PBEsol on HSE06 geometries run on diamond cubic Si, O–Pt defect pair (Oᵢ–Pt(Si)), charge +1, spin 1/2, about Cs symmetry, nucleus: Pt with 4 Si at 2.33 to 2.37 Å, part of the defect and with the most spin (remark: probably depends on the cell's size) finished: Voronoi spin population of the atom = 0.118 electrons
HSE06 run on 3C-CSi, Si interstitial (Siᵢ), 3C polytype, charge +1, spin 1/2, about Cs symmetry, nucleus: Si with 3 C at 1.77 to 1.98 Å and 4 Si at 2.14 to 2.39 Å, part of the defect, 2.14 Å from the atom with the most spin (remark: this charge is never the stable one; the state is in doubt) finished: Voronoi spin population of the atom = 0.021 electrons, spin-up minus spin-down s occupation in the atom's PAW sphere = 0.003 electrons, p-projected spin magnetization within the atom's PAW sphere = 0.008 electrons, d-orbital spin population in the atom's PAW sphere = 0.004 electrons